Q: What does r²SCAN+U+rVV10 give for Mn3In2Br8 (C2/m)?
A: The net magnetic moment is 0.00 μB/atom.

Task: estimate the r²SCAN result for Co1 Ta2 Ti2 (I4/mmm, no. 139).
Answer: net magnetic moment 0.00 μB/atom